According to PBEsol, a (10-10)-oriented InAl2P2As surface (P63mc) (thickness t = 3.5 Å) has an E_vac − E_CBM of 3.3 eV.
At the vdW-DF3-opt1 level, a (110)-oriented ordered CdSe0.5Te0.5 surface (Pmc21) (thickness t = 11.5 Å) shows an E_vac − E_CBM of 4.6 eV.
According to r2SCAN, a (110)-oriented Zn2OS surface (I-42d) (thickness t = 7.0 Å) has an E_vac − E_CBM of 4.0 eV.
At the HSE06 level, the (010) surface of CsSnF3 (Pnma) (6.8 Å film) shows an E_vac − E_CBM of 1.5 eV.
According to HISS, the (100) surface of Cu2CdSiS4 (I-42m) (8.1 Å film) has an E_vac − E_CBM of 5.2 eV.
According to WC, the (100) surface plane of germanium disulfide (GeS2) (Fdd2) (thickness t = 11.9 Å) (remark: doubtful: the cells may differ in a second way, such as a distortion that only some of them made, so their differences needn't come from the stated change) has an E_vac − E_CBM of 4.2 eV.
According to PBEsol, a (11-20)-oriented ordered Ga0.8Al0.2P0.6As0.4 surface (R3m) (thickness t = 3.9 Å) has an E_vac − E_CBM of 3.8 eV.
According to r2SCAN, a (11-20)-oriented RbLiRhF6 surface (P312) (thickness t = 5.3 Å) has an E_vac − E_CBM of 6.8 eV.
According to PBEsol, a (11-20)-oriented ordered Mg0.2Zn0.8S0.6Te0.4 surface (R3m) (thickness t = 8.0 Å) has an E_vac − E_CBM of 3.5 eV.
According to HSEsol, a (110)-oriented Cd2OSe surface (Cmc21) (thickness t = 7.2 Å) (remark: doubtful: this k-mesh is coarse for a metal) has an E_vac − E_CBM of 4.4 eV.
According to HSE06@PBE, a (11-20)-oriented CdHgZnTe3 surface (P3m1) (thickness t = 6.7 Å) has an E_vac − E_CBM of 3.7 eV.
At the TASK level, a (11-20)-oriented KRhSe2 surface (P-3m1) (thickness t = 9.6 Å) shows an E_vac − E_CBM of 2.7 eV.